According to HSE06 on r2SCAN geometries, an O atom (bonded to 4 Zn; 3.72 Å from the defect) at interstitial H (charge +1; as a hydroxyl; nearest metals Zn at 2.4 Å, Ga at 2.5 Å, Zn at 2.6 Å, Zn at 2.6 Å and Zn at 2.8 Å) in a-Ga-Zn-O (cation ratio Ga:Zn = 1:5) (remark: such values missed their lab check; a learned potential made the glass; includes a lasting rearrangement of the glass; the sign means little, as η is near 1) has a ¹⁷O quadrupole coupling constant (C_Q) of 3.31 MHz.
At the B3LYP-D4/C-PCM level, the first transition state in the aqueous cleavage of the Hf-O bond of Hf(OH)3-OHf(OH)3 (a cluster model of HfO2) by H3PO4 (no further explicit waters, etchant at 1 mol/L, a path on which the metal first binds the new group; at this point: Hf-O forms) shows a Hf–O distance to the leaving group of 1.980 Å, an imaginary frequency magnitude of 58 cm-1, a r(Hf–O, forming) of 3.114 Å and an angle between the forming bond and the leaving-group bond of 80 degrees.
According to HSE06 ΔSCF on r2SCAN+rVV10 geometries, a C atom (bonded to 3 H and C; one of 2 alike) of intact adsorbed Hf(MeCp)2Me(OMe) on am-SiO2 with a surface F concentration of 4.1 at./nm² (surface coverage 0.69 nm⁻²) (remark: not checked against measurements; one small patch, and a learned potential made the glass; the surface is metastable, as it has a lower form; partly dissociated, with a bond stretched by over 18%) has a core-level C 1s binding-energy shift (relative to C bonded to 3 H and C in gaseous Hf(MeCp)2Me(OMe)) of 0.25 eV.
At the LAK on r2SCAN geometries level, an O atom (bonded to 1 In and 2 Ga; 2.75 Å from the defect) at interstitial H (charge +1; as a hydroxyl; nearest metals In at 2.4 Å, In at 2.4 Å, In at 3.0 Å, Ga at 3.1 Å and Ga at 3.1 Å) in a-In-Ga-O (cation ratio In:Ga = 2:1) (remark: such values missed their lab check; a learned potential made the glass) shows a ¹⁷O quadrupole coupling constant (C_Q) of 5.57 MHz.
According to RPBE ΔSCF on r2SCAN+rVV10 geometries, a C atom (bonded to 3 H and N; C-N 1.45 Å) of intact adsorbed Sn(NMe2)4 on adsorbate-free cubic-phase TaN(100) with structural distortion (surface coverage 0.65 nm⁻²) (remark: not checked against measurements; the thin slab distorts; the surface is metastable, as it has a lower form; the slab is probably too thin, so it may be 0.4 eV off; at best metastable, as a reacted form is lower; the hole is probably overscreened in this small cell; a charge-transfer final state, so the main line may lie higher) has a C 1s BE shift vs. C bonded to 3 H and N in Sn(NMe2)4(g) (WF of adsorbate-free surface added) of -1.18 eV.
According to r²SCAN, O_i near the a-HfO2/a-Al2O3 interface (on the amorphous Al2O3 side of interface 1 at 1.7 Å, 2 Al + 1 Hf neighbours in the +2 state and 3 Al in the -2 state, Fermi level at the valence-band maximum of amorphous HfO2, isolated O2 molecules as reservoir) (remark: one site in one model; includes a wider rearrangement of the stack; its depth differs with its charge; not checked against measurements) has an E^f (q = -2) of 3.23 eV.
According to harmonic transition-state theory on rev-vdW-DF2, the reaction Al(N(CH3)2)2* → Al(N(CH3)2)* + N(CH3)2* on Al-terminated D023-ZrAl3(110) (remark: this method missed its lab check on barriers) has a decadic logarithm of the forward rate coefficient in s⁻¹ at 200 °C of 4.6, a decadic logarithm of the forward rate coefficient in s⁻¹ at 300 °C of 6.2, a decadic logarithm of the forward rate coefficient in s⁻¹ at 400 °C of 7.3 and a common logarithm of the rate constant of the back reaction in s⁻¹ per site, at 300 °C and unit coverages of 6.6.
At the r2SCAN+rVV10 level, an O dangling bond (backed by two Hf) with F in place of the O near the interface of amorphous HfO2 on monolayer WS2 (1.2 Å from interface 1 on the amorphous HfO2 side) (remark: one site in one model; not checked against measurements) shows a passivation reaction energy (negative if exothermic) exchanging atoms with F2 molecules and O2 molecules (Fermi level at mid-gap of monolayer WS2) of -1.90 eV.
At the r2SCAN + one-dimensional multiphonon theory with HSE06 coupling level, the complex formed by a Mg-for-Si substitution and a Ti-for-Si substitution (MgSi–TiSi) in β-silicon nitride (spin-polarized, total moment 1 μB at charge state -1 and 0 μB at charge state -2) (remark: from an extrapolated curve; near or past the s-wave limit, so it only shows fast capture; such values missed their lab check badly, and real capture can be far faster) shows a σp (direct multiphonon, 300 K, q = -2) of 2.5e-13 cm².
At the PBEsol on r2SCAN geometries level, Ag diffusing by the vacancy mechanism in zirconium carbide (#225) (substitutional on the C site, paired with a C vacancy, chemical potentials limited by the elemental phases or spontaneous vacancy formation, competing compounds neglected) (remark: the same calculation in r2SCAN missed its lab check; diffusion in real samples may be far faster) shows an Ea for diffusion, equilibrium cv, Zr-rich of 3.11 eV and an Ea for diffusion, equilibrium cv, C-rich of 4.08 eV.
At the r2SCAN+rVV10 level, a single Zn adatom on Ir(111) (remark: this method missed its lab check on metal adatoms) shows an energy of adsorption from the free atom (negative for stable adsorption) of -2.078 eV.
According to RPBE//r2SCAN+rVV10, the reaction Ga(C2H5)3(g) → Ga(C2H5)2* + C2H5* (dissociative adsorption) at the two atoms of one dimer (bare As and bare As) on clean (001) surface of AlAs in the c(4×4)β structure (the block's central dimer, A_cell = 1.28 nm²) (remark: r2SCAN+rVV10 missed its lab check on barriers; other bonds change too) has a reverse barrier of 0.48 eV.
According to HSE06 at r2SCAN's lattice, the complex formed by the Ge vacancy and the O interstitial (V_Ge–O_i) in zincblende SiGe (#216) (ordered alloy, charge 0, C2v) has an average O–Si bond length (2 bonds of the defect O, 64-site supercell, single k-point) of 1.685 Å.
At the HSE level, the complex formed by an Al-for-Si substitution and the C vacancy (AlSi–VC) in 3C-silicon carbide (3C polytype, charge 0, spin 1/2, about Cs symmetry, nucleus: Si with 4 C at 1.87 to 1.89 Å, 3.02 Å from the atom with the most spin, mean of 2 alike) (remark: the isotropic part lacks core polarization) shows a smallest-magnitude principal value of the ²⁹Si hyperfine tensor of -21.2 MHz, a middle principal silicon-29 HFC value by magnitude of -21.9 MHz and a ²⁹Si HF tensor principal value Aii (largest in magnitude) of -28.4 MHz.
According to r2SCAN+rVV10//rev-vdW-DF2, the reaction AlH(CH3)2* → Al(CH3)2* + H* on Al-terminated RuAl(100) precovered with 3.1 (Cp) per nm² (cell cross-section 1.61 nm^2) (remark: this method puts whole depositions too far uphill; an adsorbed state may be short-lived) has a ΔrE for separately adsorbed species of -0.02 eV.
According to rev-vdW-DF2//r2SCAN+rVV10, ZnEt2 adsorbed on InP(100)-(2×2), ending in P dimers with one H each (molecular adsorption, coverage 0.72 nm⁻²) (remark: not checked against measurements) has an energy of adsorption, negative when adsorption is favorable of -0.65 eV.
At the RPBE//rev-vdW-DF2 level, the reaction MoCp(CO)2(NO)* → Mo(CO)2(NO)* + (Cp)* on Mo(321) precovered with 10.8 NH per nm² (1.67 nm² cell) (remark: the barrier may be far too high, as the path may not begin at the reactant's lowest pose; only an estimate, as no saddle converged) shows a transition-state energy relative to the gas-phase reactant of 3.05 eV.
At the B3LYP-D4/C-PCM with no outer waters level, [Pt(C2H4NO2)(OH)3(H2O)](aq) (octahedral, singlet, ligand bound by 1 amine N and 1 carboxyl O; ligand, in any protonation state: glycinate) shows a highest harmonic frequency of 3761 cm-1.
At the LAK on r2SCAN geometries level, an O atom (bonded to 1 In and 3 Zn; 2.24 Å from the defect) at an O vacancy holding one H (charge -1; as H on metal; the missing O was bonded to 3 In and 1 Zn; nearest metals In at 2.0 Å, Zn at 2.4 Å, In at 2.4 Å, In at 2.5 Å and Zn at 2.9 Å) in amorphous 2:1:3 indium-gallium-zinc oxide (remark: such values missed their lab check; a learned potential made the glass; metals trap two of the electrons, and in HSE06 such forms are almost never as stable as charge +1; includes a lasting rearrangement of the glass) shows a ¹⁷O quadrupole coupling constant (C_Q) of 2.64 MHz.
At the GGA-PBEsol level, the band of the Si-O stretch of O bonded to two Al and Si (one mode per cell) at the reacting site after the step O-H* + O-SiMe2(NMe2)* → (O)2SiMe2* + HNMe2 (earlier: SiMe2(NMe2)2 binds at O-H and loses NMe2 as HNMe2) on hydroxylated α-Al2O3(0001), with 15.3 bridging OH per nm² (1.4 nm² cell) (remark: not checked against measurements; the product may have lower forms) shows an IIR per cell (E ⊥ surface) of 130 km/mol.
According to r²SCAN, an In atom (bonded to 5 O; to 6 O without the defect; 2.58 Å from the defect) at an O vacancy (charge +2; the missing O was bonded to 4 In; nearest metals In at 2.3 Å, In at 2.5 Å, In at 2.6 Å, Zn at 3.2 Å and In at 3.4 Å) in amorphous In-Ga-Zn oxide (In:Ga:Zn = 4:2:3) (remark: such values missed their lab check, which had only other elements; a learned potential made the glass) has a quadrupole coupling constant C_Q of ¹¹⁵In of 268 MHz and an electric-field-gradient (EFG) asymmetry η of 0.15.
According to transition-state theory on ωB97M-V//r2SCAN+rVV10, the reaction OH* + NH3 → NH2* + H2O (surface group's replacement) on hydroxylated β-Ga2O3(010), with 5.8 terminal OH and 5.8 bridging OH per nm² (1.37 nm² cell) (remark: not checked against measurements; the barrier may be largely the molecule's release from another site; the products lie above the transition state) has a log10 k (s⁻¹) for barrier crossing from the adsorbed state, 400 °C of 5.2.
At the r2SCAN + T-matrix and Boltzmann transport level, erbium on a lattice site in cubic carbon (Fd-3m, no. 227) (defect charge +1, concentration 1e20 cm⁻³, carrier-phonon scattering not included) (remark: this method missed its lab check on dopants that give free carriers; may not be converged in the phonon mesh; rough, as its electronic state depends on the k-points; its structure depends on the supercell's size) shows a lattice thermal conductivity (T = 300 K, boundary mean free path Λb = 20 nm) of 56.1 W/(m K), a lattice thermal conductivity (T = 300 K, boundary mean free path Λb = 100 nm) of 131 W/(m K) and a lattice thermal conductivity (T = 300 K, boundary mean free path Λb = 1000 nm) of 207 W/(m K).
At the PBEsol ΔSCF on r2SCAN+rVV10 geometries level, a surface Hf atom (bonded to 6 O, and to Cl of the adsorbate; 1.1 Å below the adsorbate-free surface's top heavy atom; one of 2 alike) beside intact adsorbed TaCl5 on HfO2(-111) (monoclinic, clean surface) (surface coverage 0.76 nm⁻²) (remark: its lab check passed, but had no case like this; its calibration, in a metal, may not carry over; less sure for a transition metal in a compound) shows a binding energy Eb of the hafnium 4f7/2 level with respect to the vacuum level of the surface without adsorbates (calibrated to one measured line) of 21.33 eV.